Calculated properties

formula; space group; system; method; VBM depth below vacuum [eV]
wurtzite MgTe; P6_3mc, #186; (10-10) surface plane, 15.8 Å film; PBEsol+D3; 5.82